With HSE06, we obtain for the complex formed by a Si-on-Ga substitution and a Ga vacancy in zinc-blende gallium(III) arsenide in F-43m (charge-state-specific ground-state geometry) (remark: it may have changed its form) a change in formation energy at -2% biaxial strain in the (001) plane in the most favourable orientation (charge -1, Fermi level at the valence band top) of -390 meV.
Calculations on Be on Al's site next to a vacancy of As in zinc-blende AlAs in F-43m (in its lowest form at each charge) with HSE06 (remark: it may have changed its form; not checked against measurements) yield a change in formation energy at -2% biaxial strain in the (001) plane in the most favourable orientation (charge -1, Fermi level at the valence band top) of -484 meV and a change in formation energy at -1% strain under uniaxial stress along [110] in the most favourable orientation (charge -1, Fermi level at the valence band top) of -219 meV.
Calculations on a Pd-on-Zr substitution in rock-salt zirconium mononitride with PBEsol (remark: a doubtful electronic state; it may have changed its form; not checked against measurements) yield a change in formation energy at -2% biaxial strain in the (001) plane in the most favourable orientation of -16 meV.